Calculations on the neutral point defect V_{Li} in NaLiClBr (R3m) (28-atom cell, μ_i = μ_i(pure element)) with MACE-MPA-0 (machine-learned potential) yield a formation energy of 3.57 eV. With PET-OMat-S (machine-learned potential), we obtain for the neutral point defect Ge_{C} (next to 3 C and 1 Ge) in GeC7 (P-43m) (64-atom supercell, Ge-rich conditions) a formation energy of 4.50 eV. Calculations on a neutral N interstitial in rock-salt TiN (Fm-3m) (54-atom cell, Ti-rich) with PET-MAD-S 1.6 (machine-learned potential) yield a formation energy of 8.20 eV. With PBE+D3(BJ), we obtain for the neutral point defect V_{Hg} in HgSnCO (R3m) (64-atom cell, μ_i = μ_i(pure element)) (remark: doubtful: it includes the strain energy of another functional's geometry) a formation energy of 2.53 eV. With DFT (PBE), we obtain for a neutral S vacancy (site 1 of 2) in Zn2SSe (P3m1) (32-atom cell, from the pure elements) a formation energy of 3.54 eV. Calculations on the neutral point defect Ge_{i} in GeSi2 (Cm) (36-atom supercell, Ge-rich conditions) with SCAN (remark: doubtful: it includes the strain energy of another functional's geometry) yield a formation energy of 3.49 eV. With DFT-LDA, we obtain for the neutral point defect Se_{i} in zirconium triselenide (P2_1/m) (32-atom supercell, Zr-rich conditions) (remark: doubtful: it includes the strain energy of another functional's geometry) a formation energy of 3.13 eV. With DFT (PBEsol), we obtain for a neutral Al vacancy (site 7 of 7) in Ti2TaNi2Al11 (P4mm) (32-atom cell, from the pure elements) (remark: doubtful: it includes the strain energy of another functional's geometry) a formation energy of 0.55 eV. Calculations on a neutral Al-on-Ga antisite in CuPt-ordered GaAlAs2 (R3m) (28-atom cell, from the pure elements) with PET-OMat-S (machine-learned potential) yield a formation energy of -0.29 eV. With MACE-MPA-0+D3(BJ) (machine-learned potential), we obtain for the neutral point defect P_{B} in AlB2P3 (Cmc2_1) (72-atom cell, μ_i = μ_i(pure element)) a formation energy of 1.09 eV. Calculations on a neutral O interstitial in tetragonal LaC2 (I4/mmm) (24-atom cell, C-rich) with DFT (r2SCAN) yield a formation energy of -3.02 eV. With rev-vdW-DF2, we obtain for the neutral point defect V_{Te} (next to 3 Ge and 3 Sb) in GeBiSbTe4 (R3m) (28-atom cell, μ_i = μ_i(pure element)) a formation energy of 2.06 eV. Calculations on the neutral point defect V_{Se} in beta-gold monoselenide (36-atom supercell, Se-rich conditions) with PBE+D3(BJ) yield a formation energy of 1.72 eV. With PET-OMat-S (machine-learned potential), we obtain for the neutral point defect V_{Se} (next to 2 Mo and 1 Nb) in Nb2WMoSe8 (Pmm2) (24-atom cell, μ_i = μ_i(pure element)) (remark: doubtful: it includes the strain energy of another functional's geometry) a formation energy of 3.12 eV. Calculations on the neutral point defect V_{S} (site 3 of 5) in Mg3Zn3S5Se (P3m1) (36-atom cell, μ_i = μ_i(pure element)) with DFT (PBE) yield a formation energy of 4.15 eV. Calculations on the neutral point defect V_{O} (site 2 of 6) in ordered Hf0.75Zr0.25O2 (Pmm2) (24-atom cell, μ_i = μ_i(pure element)) with DFT-LDA (remark: doubtful: it includes the strain energy of another functional's geometry) yield a formation energy of 7.23 eV. Calculations on the neutral point defect H_{i} in ordered Ge1.5Si1.5N4 (P-6) (28-atom cell, μ_i = μ_i(pure element)) with WC (remark: doubtful: it includes the strain energy of another functional's geometry) yield a formation energy of 2.55 eV. With MACE-MPA-0 (machine-learned potential), we obtain for a neutral O interstitial in Hf2ZrTiO8 (Pm) (24-atom cell, from the pure elements) a formation energy of 1.70 eV. With MACE-MPA-0+D3(BJ) (machine-learned potential), we obtain for the neutral point defect V_{Hf} (8-fold site) in ordered Hf0.75Ti0.25O2 (I-42m) (24-atom cell, μ_i = μ_i(pure element)) a formation energy of 16.90 eV. Calculations on the neutral point defect V_{P} (site 2 of 3) in ordered NbAs0.25P0.75 (Cm) (24-atom cell, μ_i = μ_i(pure element)) with DFT (PBE) yield a formation energy of 4.27 eV. Calculations on the neutral point defect Zn_{i} in zinc selenide (I-4m2) (biaxially strained by +1.2% in the (001) plane, supercell of 32 atoms, selenium-rich) with DFT (PBEsol) yield a formation energy of 3.99 eV. Calculations on a neutral Pt-on-Ga antisite in PtGa (P213) (32-atom cell, Ga-rich) with DFT (r2SCAN) (remark: doubtful: it includes the strain energy of another functional's geometry) yield a formation energy of 2.97 eV. With DFT (PBE), we obtain for the neutral point defect V_{W} (site 2 of 2) in Hf3W3C5 (Cm) (33-atom cell, μ_i = μ_i(pure element)) (remark: doubtful: it includes the strain energy of another functional's geometry) a formation energy of 3.15 eV. Calculations on the neutral point defect V_{Cd} in zinc-blende cadmium selenide (32-atom supercell, Se-rich conditions) with DFT (PBE) (remark: doubtful) yield a formation energy of 1.96 eV.